| compound | symmetry | case | functional | cell volume per atom [Å^3/atom] |
|---|---|---|---|---|
| Ta5Rh | No. 123 | - | DFT (PBEsol) | 16.9 |
| GaAl3N3As | Cm | at 2 GPa | SevenNet-0 (machine-learned potential) | 13.5 |